First-principles data

MACE-MPA-0 (machine-learned potential) gives Mo2CrN3 (space group R-3c) a Debye temperature from elastic wave velocities of 705.3 K.

WC predicts that chalcopyrite MgGeAs2 (using the MgSiAs2 cell parameters) has a Debye temperature from elastic wave velocities of 263.4 K.

Experimentally, MoB2 (phase not stated) has a Debye temperature of 534 K (calorimetric, low-temperature heat capacity). DFT (r2SCAN) predicts that alpha-MoB2 (space group P6/mmm) has a Debye temperature from elastic wave velocities of 767.0 K.

SevenNet-0 (machine-learned potential) gives Sn7Si5 (space group Cm, #8) a Debye temperature from elastic wave velocities of 185.4 K.